With rev-vdW-DF2, we obtain for the band of the antisymmetric Hf-Cl stretch of Cl bonded to Hf (mixed with the motion of the slab's own bonds; one mode per cell) at the reacting site after the step N-H* + HfCl4 → N-HfCl3* + HCl on (NH2 + H)/Si(100)-(2×1) with one pair on every dimer and all pairs oriented alike along the row (1.2 nm² cell) (remark: the product may have lower forms) a mean length of the stretching bonds of 2.416 Å.
Calculations on rutile TiO2 codoped with 1 Ga_Ti and 1 Ta_Ti per 16 f.u. (lowest arrangement found, stress-free, space group Fmmm) with HSE06 on r2SCAN+rVV10 geometries (remark: not checked against measurements) yield a computed band gap of 3.44 eV.
Calculations on a surface Si atom (bonded to 2 Si and Ge, and to F of the adsorbate; 2.9 Å below the adsorbate-free surface's top heavy atom) beside reacted ClF3 (split into Cl (on Si) and 3 × F (on Si)) on H-terminated Si0.5Ge0.5(100)-(2×1) (one H per dimer atom) (coverage 0.82 per nm²) with PBEsol ΔSCF on r2SCAN+rVV10 geometries (remark: one random arrangement of the alloy; other products may be lower) yield a core-level Si 2p3/2 binding energy (from the vacuum level of the adsorbate-free surface, calibrated to one measured line) of 105.00 eV and a core-level Si 2p3/2 binding-energy shift (relative to the substrate's own line) of 0.92 eV.
With r2SCAN+rVV10, we obtain for a free-standing (010) film of 8 cation layers cut from brookite (Pbca) TiO2 (indexed on a 9.2 × 5.4 × 5.1 Å cell, bare) (remark: not checked against measurements; the k-mesh can miss a band edge) an ionisation energy (mean of both faces) of 7.53 eV, an electron affinity (mean of both faces) of 4.58 eV and a computed band gap (counting any surface states) of 2.95 eV.
With binary-encounter-Bethe (BEB) theory on Hartree-Fock orbitals with an ωB97M-V threshold, we obtain for gaseous Mo(C6H6)(CO)2 (name: (benzene)dicarbonylmolybdenum) (remark: not checked against measurements; Hartree-Fock's electronic state may differ from DFT's) an electron-impact ionization rate coefficient (Maxwellian electrons, kT = 2 eV) of 1.8e-15 m³/s, an electron-impact ionization rate coefficient (Maxwellian electrons, kT = 3 eV) of 9.1e-15 m³/s, an electron-impact ionization rate coefficient (Maxwellian electrons, kT = 5 eV) of 4.2e-14 m³/s and an electron-impact ionization rate coefficient (Maxwellian electrons, kT = 10 eV) of 1.8e-13 m³/s.
With r²SCAN, we obtain for wurtzite Al0.75Sc0.25N alloyed with La at 8.33% of the cation sites ((0001) film at -1% biaxial strain, one quasi-random Al32Sc12La4N48 cell, lowest unconstrained path found for polarization reversal in 48 formula units) (remark: not checked against measurements) a switching barrier of 58.7 meV per formula unit.
Calculations on a free-standing 0.2 nm thick (110) film of CoAl (space group Pm-3m) (1 atomic layer, 300 K, current along [1-10]) with r2SCAN on rescaled PBEsol geometries (remark: not checked against measurements) yield a ballistic conductance per width of 2.87 G₀/nm, a ballistic conductance per cross-sectional area of 1.11 ×10¹⁵ S/m², a ratio to the bulk's ballistic conductance per area of 2.94, a ratio to the bulk's conductivity (at the same constant relaxation time) of 5.99 and a share of the ballistic conductance in the majority spin channel of 78 %.
With transition-state theory on HSE06-D3(BJ)//r2SCAN+rVV10, we obtain for the reaction O-H* + HfCpCl3 → O-HfCl3* + CpH (HfCpCl3 = trichloro(cyclopentadienyl)hafnium) on Cu2O(100) slab with 5.6 bridge-bonded OH per nm² (native Cu oxide model) (1.43 nm² cell, gas at 10 Pa) (remark: r2SCAN+rVV10 missed its lab check on sticking probabilities; includes a rearrangement of the surface; with estimated vibrations) a log10 of the rate constant of the reaction from the adsorbed state in s⁻¹ (250 °C) of 3.3.
Calculations on antipolar orthorhombic (Pbca) ZrO2 with In on 6.25% of the cation sites and Ta on 6.25% of the cation sites (stress-free, one quasi-random Zr28In2Ta2O64 cell) with r2SCAN+rVV10 yield an effective coordination number of O of 3.4 and a mean bond length of O of 2.141 Å.
With r2SCAN-D4/SMD//B3LYP-D4 with no outer waters, we obtain for the aqueous equilibrium [TiO(OH)4]²⁻ + C2H4O3 ⇌ [TiO(C2H2O3)(OH)2]²⁻ + 2 H2O (ligand, in any protonation state: glycolate) (remark: not checked against measurements, and ωB97M-V/SMD's mean absolute error on binding constants is 8.1 log units) a log10 of the equilibrium constant at 25 °C of 16.0.
With B2GP-PLYP-D3(BJ)//ωB97X-D3(BJ), we obtain for the electron-induced dipolar dissociation of gaseous CH2FCH2 into H⁻ and rearranged CH2FCH⁺ (parent molecule: 2-fluoroethyl radical) (remark: not checked against measurements) a thermochemical threshold energy at 0 K of 11.00 eV.
With r²SCAN, we obtain for V3B4 (space group Immm) (remark: not checked against measurements) a product ρλ of resistivity and mean free path (constant mean free path, along a) of 8.04 ×10⁻¹⁶ Ω m², a product ρλ of resistivity and mean free path (constant mean free path, along b) of 10.0 ×10⁻¹⁶ Ω m², a product ρλ of resistivity and mean free path (constant mean free path, along c) of 10.4 ×10⁻¹⁶ Ω m² and a product ρλ of resistivity and mean free path (constant mean free path, averaged over directions) of 9.37 ×10⁻¹⁶ Ω m².
With LAK on r2SCAN geometries, we obtain for an H atom (neighbours Ga at 1.75 Å (which has 4 O), Ga at 1.78 Å (4 O); nearest O at 2.38 and 2.69 Å) at an O vacancy holding one H (charge 0; as H on metal; the missing O was bonded to 3 Ga; nearest metals Ga at 1.9 Å, Ga at 2.0 Å, Ga at 3.0 Å, Ga at 3.0 Å and Ga at 3.0 Å) in a-Ga2O3 (remark: a learned potential made the glass; this form is never the stable one in HSE06) a net s spin on the atom (in its PAW sphere) of 0.003 electrons.
With scalar-relativistic CCSD(T), we obtain for an isolated pair of neutral O and Sr atoms (lowest electronic state found, head-on collision, by centre-of-mass energy) (remark: not checked against measurements) a distance of closest approach (at 1 eV) of 1.452 Å, a distance of closest approach (at 3 eV) of 1.389 Å, a distance of closest approach (at 10 eV) of 1.249 Å, a distance of closest approach (at 30 eV) of 1.064 Å, a distance of closest approach (at 100 eV) of 0.846 Å and a distance of closest approach (at 300 eV) of 0.643 Å.
Calculations on Mg-substituted polar orthorhombic ZrO2 with Mg on 3.12% of cation sites and 1.56% of the O sites vacant to compensate it ((001) film at -1% biaxial strain, one quasi-random Zr31MgO63 cell, single domain, axis 1 the long one and 3 along the polarization as counted from fluorite) with r2SCAN+rVV10 (remark: not checked against measurements) yield an elastic constant C11 of 395 GPa, an elastic constant C22 of 382 GPa, an elastic constant C33 of 390 GPa, an elastic constant C23 of 135 GPa, an elastic constant C13 of 122 GPa and an elastic constant C12 of 168 GPa.
Calculations on the oxidation of the Si–H bond in the SiGe cluster model SiH2(GeH3)–H by H2O2 in aqueous solution (3 further explicit waters, etchant at 1 mol/L, multistep oxidation) with PBE0-D3(BJ)/SMD//B3LYP-D4 (remark: this method missed its lab check; the change with temperature is unreliable) yield a log10 of the Eyring rate per bond in s⁻¹ (80 °C, 1 mol/L of etchant) of -6.8.
Calculations on the reaction Si-H + HBr → Si-Br + H2 of one molecule with one Si-H bond in hydrogenated amorphous silicon nitride (SiN:H) with 20% H (modelled as Si44N62H26) (at one 1.48 Å bond picked for a low transition state, with the attacked Si bonded to H at 1.48, N at 1.72, N at 1.73 and N at 1.75 Å, and the leaving H to 1 Si) with rev-vdW-DF2 on r2SCAN+rVV10 geometries (remark: not checked against measurements; the glass is a bond-switching model) yield an energy of the molecule beside the bond before it reacts (relative to the free gas and the empty glass) of -0.74 eV.
With LAK on r2SCAN geometries, we obtain for an O atom (bonded to 1 In and 2 Zn; 3.86 Å from the defect) at interstitial H (charge -1; as H on metal; nearest metals In at 1.8 Å, Ga at 2.2 Å, Zn at 2.3 Å, In at 3.1 Å and In at 3.3 Å) in amorphous In-Ga-Zn oxide (In:Ga:Zn = 3:1:2) (remark: such values missed their lab check; a learned potential made the glass; usually not the lowest form at this charge) a quadrupole coupling C_Q of ¹⁷O of 2.85 MHz.
Calculations on an As_2O≡Ga• centre near the interface of Al2O3 on Ga-terminated GaAs(001) (0.8 Å into the GaAs from interface 1, the upper cation-terminated (001) face of GaAs against Al2O3, total charge 0, reaction: Ga-H + H′2 → Ga-H′ + HH′) with r2SCAN+rVV10 (remark: one path at one site in one model; a doubtful saddle; no saddle lies above both ends; not checked against measurements) yield a reverse barrier of 1.02 eV.
With rev-vdW-DF2, we obtain for SiCl2CH3 adsorbed on C49 TiSi2(021) with Si termination (a < c < b setting) a net Bader charge on the adsorbate of -0.14 e, a work function change on adsorption (one adsorbate per 1.36 nm²) of -0.12 eV and a highest harmonic wavenumber of the adsorbate of 3026 cm-1.
With HSE06 ΔSCF on r2SCAN+rVV10 geometries, we obtain for a surface Hf atom (bonded to 5 O, and to S of the adsorbate; 0.8 Å below the adsorbate-free surface's top heavy atom) beside intact adsorbed EtSH on bare, unpassivated (001) surface of the monoclinic polymorph of HfO2 (coverage 0.95 per nm²) (remark: its lab check passed, but had no case like this; the surface is metastable, as it has a lower form; its calibration, in a metal, may not carry over; at best metastable, as a reacted form is lower; less sure for a transition metal in a compound) a core-level Hf 4f7/2 binding energy (from the vacuum level of the adsorbate-free surface, calibrated to one measured line) of 22.04 eV.
With r²SCAN, we obtain for an In atom (bonded to 5 O; 3.96 Å from the defect) at an O vacancy (charge 0; the missing O was bonded to 2 In, 1 Ga and 1 Zn; nearest metals In at 2.1 Å, Zn at 2.2 Å, In at 2.3 Å, Ga at 2.4 Å and Zn at 3.3 Å) in a-InGaZnO4 (remark: such values missed their lab check, which had only other elements; a learned potential made the glass) a quadrupole coupling C_Q of ¹¹⁵In of -185 MHz and a field-gradient asymmetry η of 0.88.
With HSE, we obtain for interstitial Cu in zinc-blende InSb (space group F-43m) a distance from the Cu atom to its nearest neighbour, Sb (charge +1) of 2.68 Å.
With r2SCAN+rVV10, we obtain for a Cl atom (bonded to In) of intact adsorbed InCl3 on clean CoSi2(111) surface with Si–Co–Si trilayer termination (coverage 0.91 per nm²) (remark: at best metastable, as a reacted form is lower) a bond length Cl-In of 2.31 Å and a height above the adsorbate-free surface's top heavy atom of 4.1 Å.
With r²SCAN, we obtain for a suspended (001)-oriented film, 1.95 nm in thickness, of tetragonal WSi2 (space group I4/mmm, No. 139) (15 atomic layers, both faces Si-terminated and cut 1.29 Å above the next W layer) a density of states at the Fermi level of 0.136 states/(eV atom).
With r2SCAN+rVV10 on rescaled rev-vdW-DF2 geometries, we obtain for Zn_Si in TaSi2(10-12) (Si termination, depth 4.2 Å) (remark: the same calculation in rev-vdW-DF2 missed its lab check on pure metals) a substitution energy (Zn taken from solid Zn, Si returned to solid Si) of 1.03 eV.
With r²SCAN, we obtain for N-doped amorphous Ga-Zn-O (one N_O, Ga:Zn = 1:1) (at an O site originally bonded to Ga at 1.91 Å, Zn at 1.98 Å, Zn at 2.00 Å, Zn at 2.02 Å) (remark: a learned potential made the glass; not checked against measurements, and a related check on crystals missed; one site in one model) a reaction energy of filling the O vacancy (negative if favourable) (from ½N2, charge 0 when empty and -1 when filled, Fermi level at the conduction band minimum) of -0.23 eV and a reaction energy of filling the O vacancy (negative if favourable) (from ½N2, charge +2 when empty and -1 when filled, Fermi level at the conduction band minimum) of 0.86 eV.
With r²SCAN, we obtain for the 9 non-hydroxyl O atoms (those within 4 Å of the defect) at interstitial H (charge +1; as a hydroxyl; nearest metals In at 2.7 Å, In at 2.7 Å, In at 2.8 Å, In at 2.8 Å and In at 2.9 Å) in amorphous oxide with a metal composition of In:Ga:Zn = 10:1:1 (remark: not checked against measurements; a learned potential made the glass; without the cell's charged background, about 0.2 eV higher per unit of positive charge) a mean initial-state O 1s binding-energy shift (relative to the same atoms without the defect) of 0.19 eV.
With RPBE, we obtain for a 6-atom ruthenium nucleus on the clean RuO2(110) surface (lowest form found, unreacted with the surface) (remark: the same calculation in r2SCAN+rVV10 missed its lab check; the slab's magnetism may be an artefact) a binding energy per atom against isolated adatoms (positive if bound) of 1.58 eV, an energy to detach one atom as an isolated adatom of 2.51 eV, an energy per atom relative to the bulk metal of 1.38 eV and a binding energy per atom against free atoms (positive if bound) of 4.60 eV.
Calculations on a hole-induced peroxide defect (self-trapped holes, net charge +2) in amorphous In-Ga-Zn oxide of atomic ratio In:Ga:Zn = 3:2:1 (on atoms within a few Å of an O site at the top of the valence band, originally bonded to Zn at 1.89 Å, Zn at 1.95 Å, In at 2.00 Å) with HSE06 (relaxed in HSE06) (remark: a learned potential made the glass; not checked against measurements, and a related check on crystals missed; one site in one model) yield a transition level below conduction band (+2/0) of 1.69 eV and a transition level above valence band (+2/0) of 0.91 eV.
With ωB97M-V//ωB97X-D3(BJ), we obtain for dissociative ionization of gaseous TaCl3(NH2) to TaCl3⁺ + NH2 + 2e⁻ by electron impact (remark: not checked against measurements) a thermochemical threshold energy at 0 K of 11.70 eV.
Calculations on an F atom (bonded to B; one of 3 alike) of intact adsorbed BF3 on non-crystalline Si3N4 functionalized with NH2 at 4.3 groups/nm² and NH at 4.3 groups/nm² (coverage 0.86 per nm²) with r2SCAN on r2SCAN+rVV10 geometries (remark: one small patch, and a learned potential made the glass; the surface is metastable, as it has a lower form) yield a Bader charge of F (ground state) of -0.85 e, a Bader charge of F (with the core hole, counting its charge) of -0.01 e, an adsorbate's gain of Bader electrons with the core hole (which overstates the charge transfer) of 0.11 and a range of the initial-state F 1s shifts over the like atoms (highest less lowest) of 0.24 eV.